Simulation summary

A Ga atom (bonded to 4 O; 3.27 Å from the defect) at an O vacancy (charge 0; the missing O was bonded to 1 In and 2 Ga; nearest metals In at 1.6 Å, Ga at 1.6 Å, Ga at 2.5 Å, Ga at 3.3 Å and Ga at 3.6 Å) in underdense amorphous InGaZnO4 of density 4.75 g/cm³ was studied in LAK on r2SCAN geometries (remark: such values missed their lab check; a learned potential made the glass; includes a lasting rearrangement of the glass), where its ⁷¹Ga quadrupole coupling constant (C_Q) equals 9.8 MHz.